Calculated properties

| Compound | Symmetry | Theory | Remark | Result |
|---|---|---|---|---|
| Hf2Ni3Si4 | Cmce | r²SCAN | - | density of states within about 0.4 eV of the Fermi level 0.363 states/eV per atom |
| Be3ZnSTe3 | R3m | RPBE | doubtful | shear modulus (Hill average) 36.28 GPa; Young's modulus (Hill average) 95.01 GPa; elastic constant C11 137.2 GPa; elastic constant C12 58.89 GPa; elastic constant C13 52.11 GPa; elastic constant C33 147.3 GPa |